First-principles data

amorphous phase of MgSiO₃, one H2O molecule, at the limiting aperture of a single model cell, centered 1.51 Å from the closest atom of the undeformed glass, with a nearest contact of 1.69 Å from diffusant H to network O; r2SCAN+rVV10 (remark: not checked against measurements; a learned potential made the glass; for the intact gas, which may also react with the glass; the gas reacts beyond the saddle; one of the path's saddles is unconfirmed, so the barrier may be too low; a lower path may be missing; the top is approximate, as no saddle converged); ETS − E_gas for permeation (TS: highest point of the easiest path through the glass, gas: free-gas reference state) 1.52 eV; diffusion barrier (highest point on the lowest-barrier path through the glass, relative to the lowest-energy site) 3.09 eV; zero-point vibrational energy correction to the permeation barrier height 0.14 eV
amorphous In-Ga-Zn-O (In:Ga:Zn = 3:2:1), O atom (bonded to 2 In and 1 Ga; 3.01 Å from the defect) at an O vacancy (charge 0; the missing O was bonded to 1 In and 2 Ga; nearest metals Ga at 1.5 Å, Ga at 1.7 Å, In at 2.7 Å, Ga at 3.3 Å and Zn at 3.6 Å); LAK on r2SCAN geometries (remark: such values missed their lab check; a learned potential made the glass); C_Q (e²qQ/h) of ¹⁷O 4.23 MHz
amorphous SiO₂ surface with a free OH density of 1.4 nm⁻², one impact of a neutral 25 eV H atom, at normal incidence, lateral offsets 0.34 Å from O (0.6 Å down from the top) and 1.46 Å from Si (1.2 Å down from the top), surface at 0 K, at F_max on the projectile; r2SCAN (remark: not checked against measurements; one trajectory, not a mean; a learned potential made the glass); E_pot relative to the resting slab plus the isolated projectile 15.07 eV
amorphous In-Zn oxide (In:Zn = 5:1), Zn atom (neighbours O at 1.94, 2.04, 2.11 and 2.43 Å; H at 1.75 Å; nearest metal In at 3.07 Å; 1.75 Å from the defect) at an O vacancy with one H 3.4 Å away (charge -1; as H on metal; the missing O was bonded to 3 In and 1 Zn; the metals nearest to the vacant site are In at 1.7 Å, In at 2.0 Å, In at 2.4 Å, In at 2.5 Å and Zn at 3.7 Å); LAK on r2SCAN geometries (remark: such values missed their lab check; a learned potential made the glass; the structure isn't a minimum in HSE06; it may ionize in a larger cell; metals trap two of the electrons, and in HSE06 such forms are almost never as stable as charge +1); ⁶⁷Zn NQCC (C_Q) -22.8 MHz; asymmetry parameter of the nuclear quadrupole interaction 0.81
reaction Al(CH3)2Cl* → Al(CH3)Cl* + CH3* on Al-terminated γ-TiAl(110) precovered with 8.8 Cl per nm², 1.37 nm² of surface per periodic cell; optB88-vdW//rev-vdW-DF2 (remark: the same calculation in rev-vdW-DF2 missed its lab check on clean surfaces' barriers; the layer has a lower arrangement that the search missed; the barrier may be far too high, as the path may not begin at the reactant's lowest pose; the saddle has no imaginary mode on a rigid slab; the surface itself rearranges; counts from the reactant's rearranged layer; the top may be too high, as its layer is in a higher form than the reactant's; the search may have missed a lower arrangement of the layer; may include a further rebuilding of the surface; the layer is metastable; the saddle is mainly another motion than the bond's breaking; it binds differently on the clean surface); change in apparent activation energy relative to the clean surface, both measured from the gas phase 2.84 eV
C-type Y₂O₃, interstitial zinc (Znᵢ), in the lowest-energy configuration along its migration path; r2SCAN (remark: not checked against measurements); ΔV_rel (q = +2, EF = EV) 10.5 Å³; trace of the relaxation volume tensor for q = +2, EF at the CBM 19.2 Å³
zinc-blende Si₀.₅Ge₀.₅ (space group F4̄3m), silicon-site gold (AuSi), ordered alloy, ground-state structure in each charge state; HSE06 (remark: the spin is unsure; it may have changed its form; not checked against measurements); Fermi level above EV at which the stable charge state changes between +1 and 0, for the lowest-energy defect orientation at -1% strain under uniaxial stress along [110] 0.153 eV
ordered AlSb₀.₇₅As₀.₂₅ (space group P4̄3m), aluminum-site lithium (LiAl), ordered phase of the alloy; G₀W₀@r2SCAN + r2SCAN+rVV10 relaxation energies (remark: not converged with the cell's size; spin-orbit coupling matters here, and is left out; not checked against measurements); (−1/0) defect level above the top of the valence band 0.22 eV
o-HfO₂ (space group Pca2₁), hafnium-site magnesium neighboring an oxygen vacancy (MgHf–VO), charge -1, spin 1/2, on the O site with 3 Hf at a mean 2.10 Å, about C1 symmetry, nucleus: Hf with 6 O at 2.02 to 2.20 Å, with the most spin; HSE06 (remark: hardly checked against measurements for such a metal; the electron may be partly the host's own; the orbital term is left out, and may be large; the isotropic part lacks core polarization); isotropic hyperfine coupling constant of ¹⁷⁷Hf 166 MHz; dipolar ¹⁷⁷Hf hyperfine coupling constant T (A∥ = a_iso + 2T) 9.75 MHz
zinc-blende GaAs (space group F-43m), interstitial N, charge +1, Cs symmetry; PBEsol at r2SCAN's lattice (remark: the structure may be metastable in r2SCAN); N–Ga bond length at the defect (64-site supercell, single k-point) 1.861 Å
reaction step Ta(CH₃O)₅(NH₂)(ad) → Ta(CH₃OH)(CH₃O)₄(NH)(ad) over ε-TaN(101̄1) with nitrogen termination; rev-vdW-DF2 (remark: this method missed its lab check; the barrier may be far too high, as the path may not begin at the reactant's lowest pose; only an estimate, as no saddle converged); activation energy (Ea) relative to the adsorbed reactant state 0.83 eV
bond scission step SiH₂I₂* → SiHI₂* + H* on the Ni/Si-terminated (111) facet of NiSi at an initial coverage of 5.2 I* per nm², 1.16 nm² of surface per periodic cell; harmonic transition-state theory on r2SCAN+rVV10//rev-vdW-DF2 (remark: the same calculation in rev-vdW-DF2 missed its lab check on clean surfaces' barriers; it may split as it lands; the layer rearranges into a higher form than its reference, and a lower one may exist); log₁₀ of the forward rate constant kf (s⁻¹) at 200 °C 4.1; log₁₀ of the forward rate constant kf (s⁻¹) at 300 °C 5.5; log₁₀ of the forward rate constant kf (s⁻¹) at 400 °C 6.5
oxygen vacancy near the a-La₂O₃/a-SiO₂ interface, interface 2, depth 2.9 Å into a-La₂O₃, 4 lanthanum neighbors; HSE06 (remark: one site in one model; the glass itself may hold the carrier; includes a wider rearrangement of the stack; the carrier is trapped on other atoms nearby; not converged with the cell's size; this method missed its lab check); thermodynamic transition level ε(+1/0) relative to the valence band maximum of amorphous La₂O₃ 4.35 eV; (+1/0) charge transition level below the CBM of amorphous La₂O₃ 0.38 eV; thermodynamic transition level ε(+1/0) relative to the valence band maximum of amorphous SiO₂ 6.46 eV; (+1/0) charge transition level below the CBM of amorphous SiO₂ 1.01 eV
cubic diamond (C), magnesium substitutional neighboring interstitial hydrogen (Mg_{C}–Hᵢ), charge 0, Cs symmetry, atom: the defect's H, with 1 C and 1 Mg as neighbours; r2SCAN (remark: may depend on the cell's size and k-points); maximum eigenvalue of the atom's 3×3 on-site Hessian block (all other atoms frozen) 47.8 eV/Å²; self-force constant along the middle principal axis with the rest of the lattice frozen 5.12 eV/Å²; on-site force constant along the softest direction (all other atoms fixed) 4.16 eV/Å²; H − D isotopic difference in harmonic zero-point vibrational energy (ZPVE) 102 meV
non-crystalline In-Ga oxide of metal composition In:Ga = 3:1, O atom (bonded to 3 In and 1 Ga at 1.98 to 2.28 Å), defect-free quenched configuration #5; r2SCAN with semicore states (remark: such values missed their lab check; a learned potential made the glass; the sign means little, as η is near 1); C_Q (e²qQ/h) of ¹⁷O -1.56 MHz
one extra Sc atom in organosilicate glass (SiCOH) with a 1:1 methyl:Si ratio, q = +1 e, averaged over the simulation cells; PBEsol on r2SCAN geometries (remark: not checked against measurements; the glass is a bond-switching model; a lower path may be missing; a saddle is unconfirmed; charge or spin leaves the guest in some cells); effective migration barrier over 10 Å, measured from the lowest site 4.01 eV
OH-terminated anatase TiO₂(001) (4.7 terminal OH nm⁻²), surface O atom (bonded to Ti, and to Ti of the adsorbate; 0.1 Å above the adsorbate-free surface's top heavy atom; one of 2 alike) beside the adsorbed product of the step O-H* + O-Ti(C5H5)(NMe2)2* → (O)2Ti(C5H5)(NMe2)* + HNMe2 (earlier: TiCp(NMe2)3 binds at O-H and loses NMe2 as HNMe2), surface coverage 0.78 nm⁻²; r2SCAN ΔSCF on r2SCAN+rVV10 geometries (remark: its lab check passed, but had no case like this; the real surface's full reconstruction is left out; the product may have lower forms); EB(O 1s) (adsorbate-free surface E_vac = 0, calibrated to one experimental line) 535.49 eV; O 1s core-level shift with respect to the substrate line -0.16 eV; initial-state contribution to the O 1s core-level shift relative to the substrate peak -0.37 eV; final-state (screening) contribution to the O 1s binding energy shift from the substrate line 0.21 eV
5-atom silver cluster supported on clean CoSi₂(111) with Si-Co-Si trilayer termination, lowest-energy isomer identified, without surface reaction; r2SCAN+rVV10 (remark: this method missed its lab check); per-atom dissociation energy of the supported cluster into isolated adatoms -0.30 eV; energy to remove one atom from the cluster as an isolated adatom -0.25 eV; energy per atom above the bulk-metal reference 0.04 eV; energy released per atom on forming the adsorbed cluster from free gas-phase atoms (positive if exothermic) 3.13 eV; dissociation energy into adsorbed 3-atom and 2-atom clusters 0.09 eV
reaction Hf(CH3)Cp2* → HfCp2* + CH3* on Hf/N-terminated HfN(100); RPBE//rev-vdW-DF2 (remark: this method puts whole depositions too far uphill); reaction energy with each species adsorbed separately -0.53 eV
4H-SiC (space group P6₃mc), silicon-site cadmium (CdSi), 4H polytype, charge -1, spin 1/2, on the hexagonal site of Si, about C1 symmetry, nucleus: Cd with 4 C at 2.13 to 2.22 Å, part of the defect, 2.22 Å from the atom with the most spin; PBEsol on HSE06 geometries; local spin population from Voronoi analysis 0.080 electrons
rutile GeO₂ (P42/mnm) containing 7.5×10²⁰ cm⁻³ substitutional Mo on Ge sites (2.08% site fraction), neutral dopants arranged periodically, fixed undoped r2SCAN cell, without spin-orbit interaction; r2SCAN (remark: not checked against measurements); mean position of the majority-spin Mo d resonance in the conduction band with respect to the valence band top 2.77 eV; E_min(Mo d, majority spin, CB) − E_VBM 2.77 eV; maximum energy of the majority-spin Mo d-like conduction-band resonance above E_VBM 2.77 eV; occupancy of the Mo d level in the conduction band, majority spin 0.0 %; Mo-projected weight of the spin-majority Mo d states in the conduction band 76 %
Ge–Si oxidation by H₂O₂(aq) in SiGe modeled as the Ge(SiH₃)(OH)₂-SiH₃ cluster, additional explicit waters: none, etchant: 1 mol/L, oxidation mechanism: stepwise; ωB97M-V/C-PCM//B3LYP-D4 (remark: this method missed its lab check); ΔG_rel(INT3) vs. separated reactants, bond broken with nothing in its place, 25 °C 27.5 kJ/mol; Gibbs energy of the fourth transition state relative to the separated reactants (Ge-O forms, O-O breaks and H transfer, 25 °C) 79.1 kJ/mol; Gibbs free energy of the product complex relative to the separated reactants at 25 °C -449.2 kJ/mol
reaction MoHCp2* → MoH(Cp)* + (Cp)* on Mo/Si-terminated tetragonal MoSi2(110); optB88-vdW//rev-vdW-DF2 (remark: the same calculation in rev-vdW-DF2 missed its lab check); activation energy (Ea) relative to the adsorbed reactant state 0.46 eV
surface reaction SiH₂Cl₂_ad → SiHCl₂_ad + H_ad on Si-terminated Mo₃Si(110) in the presence of 14.8 coadsorbed F per nm², 1.35 nm² of surface per periodic cell; optB88-vdW//rev-vdW-DF2 (remark: the same calculation in rev-vdW-DF2 missed its lab check on clean surfaces' barriers; the layer has a lower arrangement that the search missed; the surface itself rearranges; counts from the reactant's rearranged layer; may include a further rebuilding of the surface); transition-state energy referenced to the vapour-phase reactant 1.13 eV
unpassivated, adsorbate-free Ge(001) surface, 2×1, reaction SbH3(g) → SbH2* + H* (dissociative adsorption) at the two atoms of one dimer (bare Ge and bare Ge), cell cross-section 2.56 nm² parallel to the surface; transition-state theory on HSE06-D3(BJ)//r2SCAN+rVV10 (remark: r2SCAN+rVV10 missed its lab check on barriers; a barrierless path may exist); base-10 logarithm of the per-site rate (s⁻¹, per free site) of barrier crossing from the gas at 1 Torr and 400 °C 4.4; base-10 logarithm of the per-site rate (s⁻¹, per free site) of barrier crossing from the gas at 1 Torr and 500 °C 4.2; log10 of the rate constant in s⁻¹ from the adsorbed state at 300 °C 6.6; log10 of the rate constant in s⁻¹ from the adsorbed state at 400 °C 7.5; log10 of the rate constant in s⁻¹ from the adsorbed state at 500 °C 8.1
RhAl (space group Pm3̄m), unsupported (110) film with a thickness of 5.05 nm, made, 24-layer slab; RPBE on rescaled r2SCAN geometries (remark: this method missed its lab check on elements' work functions); work function 4.75 eV
acid dissociation [Cr(C₆H₅O₇)(H₂O)₃] ⇌ [Cr(C₆H₅O₇)(OH)(H₂O)₂]⁻ + H⁺ in water, ligand, in any protonation state: citrate; PBE0-D3(BJ)/SMD//B3LYP-D4 with no outer waters and a literature proton hydration energy (remark: the same calculation in ωB97M-V/SMD missed its lab check; the method's mean absolute error on like measurements is 4.1 log units); negative base-10 logarithm of the acid dissociation constant at 25 °C 7.4
zircon (ZrSiO₄), zirconium-site lanthanum neighboring zirconium-site yttrium (LaZr–YZr), charge 0, spin 1, about C1 symmetry, nucleus: O with 1 Si at 1.65 Å and 2 Zr at 2.12 to 2.89 Å, with the most spin; HSE06 (remark: the defect's images may have set the spin's place); p contribution to the site's PAW-sphere spin magnetisation 0.495 electrons
non-crystalline Ga-Zn oxide of metal composition Ga:Zn = 5:1, Ga atom (bonded to 4 O; 3.99 Å from the defect) at an O vacancy (charge +2; the missing O was bonded to 3 Ga; nearest metals Ga at 1.9 Å, Ga at 2.2 Å, Ga at 2.3 Å, Ga at 3.0 Å and Ga at 3.5 Å); r2SCAN (remark: such values missed their lab check; a learned potential made the glass); gallium-71 quadrupolar coupling C_Q -15.6 MHz; asymmetry parameter of the nuclear quadrupole interaction 0.59
CH₃CH₂CH₂CH₂ adsorbate on Al/Cu-terminated θ-phase CuAl₂(101); rev-vdW-DF2; minimum adsorbate–surface C–Al distance 2.02 Å; longest C-C bond length in the adsorbate 1.53 Å
bare β-Si3N4(0001), N atom (bonded to N) of intact adsorbed N2, coverage 0.67 per nm²; r2SCAN+rVV10 (remark: the surface is metastable, as it has a lower form); bond length d(N-N) 1.09 Å; Δz above the uppermost heavy atom of the adsorbate-free surface 2.3 Å
Ga vacancy (V_Ga) near the heterojunction of pseudomorphic Al₀.₂₅Ga₀.₇₅N with GaN(0001), 1.0 Å into the Al0.25Ga0.75N from interface 2, the N face, (000-1), of GaN against Al0.25Ga0.75N, at a site bonded to 4 N, Fermi level at the VBM of GaN, against α-Ga; HISS (remark: one site in one model; a broken-symmetry spin state; a hybrid's energy for a metal is a doubtful reference; not checked against measurements); formation energy (q = +1) 6.75 eV